Calculated properties

[r²SCAN + SOC] BaAgInF6 in P312, holes (remark: The holes are so heavy that they may hop rather than move in bands, which the calculation assumes): S (300 K, doping 1e+18 cm⁻³) = 835 uV/K, S (300 K, doping 1e+19 cm⁻³) = 637 uV/K, S (300 K, doping 1e+20 cm⁻³) = 438 uV/K, S (300 K, doping 1e+21 cm⁻³) = 240 uV/K
[r²SCAN + SOC] LiSrAs in Pnma, holes: S (300 K, doping 1e+18 cm⁻³) = 407 uV/K, S (300 K, doping 1e+19 cm⁻³) = 224 uV/K, S (300 K, doping 1e+20 cm⁻³) = 97 uV/K, S (300 K, doping 1e+21 cm⁻³) = 38 uV/K
[HSE06 + SOC] wollastonite (monocalcium silicate) in P-1, holes (remark: The holes are so heavy that they may hop rather than move in bands, which the calculation assumes): S (300 K, doping 1e+18 cm⁻³) = 728 uV/K, S (300 K, doping 1e+19 cm⁻³) = 530 uV/K, S (300 K, doping 1e+20 cm⁻³) = 332 uV/K, S (300 K, doping 1e+21 cm⁻³) = 135 uV/K
[r²SCAN + SOC] ordered In0.5Al0.5O in R-3m, electrons (remark: The undoped crystal's own electrons and holes change the coefficient by 10 μV/K or more up to 10¹⁸ per cm³ at 300 K, up to 10¹⁹ at 600 K and up to 10²⁰ at 900 K, and the second set's often at heavier doping and lower temperature too. Those values, of which some even have their sign reversed, hang on the gap, and on giving electrons and holes the same relaxation time. r2SCAN usually makes a gap too narrow. HSE06 gives these bands a gap of 0.38 eV): S (300 K, doping 1e+18 cm⁻³) = -326 uV/K, S (300 K, doping 1e+19 cm⁻³) = -326 uV/K, S (300 K, doping 1e+20 cm⁻³) = -159 uV/K, S (300 K, doping 1e+21 cm⁻³) = -41 uV/K
[HSE06 + SOC] ordered In0.75Al0.25Sb in P-43m, holes: S (300 K, doping 1e+18 cm⁻³) = 417 uV/K, S (300 K, doping 1e+19 cm⁻³) = 226 uV/K, S (300 K, doping 1e+20 cm⁻³) = 78 uV/K, S (300 K, doping 1e+21 cm⁻³) = 26 uV/K
[HSE06 + SOC] Y2CrN4 in P21/m, electrons: S (300 K, doping 1e+18 cm⁻³) = -590 uV/K, S (300 K, doping 1e+19 cm⁻³) = -392 uV/K, S (300 K, doping 1e+20 cm⁻³) = -197 uV/K, S (300 K, doping 1e+21 cm⁻³) = -49 uV/K
[r²SCAN + SOC] AlSiTe3 in P-31m, electrons: S (300 K, doping 1e+18 cm⁻³) = -506 uV/K, S (300 K, doping 1e+19 cm⁻³) = -310 uV/K, S (300 K, doping 1e+20 cm⁻³) = -137 uV/K, S (300 K, doping 1e+21 cm⁻³) = -47 uV/K
[r²SCAN + SOC] ZrSeS in P3m1, holes (remark: The undoped crystal's own electrons and holes change the coefficient by 10 μV/K or more up to 10¹⁹ per cm³ at 900 K, and the second set's often at heavier doping and lower temperature too. Those values hang on the gap, and on giving electrons and holes the same relaxation time. r2SCAN usually makes a gap too narrow. HSE06 gives these bands a gap of 1.19 eV): S (300 K, doping 1e+18 cm⁻³) = 484 uV/K, S (300 K, doping 1e+19 cm⁻³) = 295 uV/K, S (300 K, doping 1e+20 cm⁻³) = 143 uV/K, S (300 K, doping 1e+21 cm⁻³) = 41 uV/K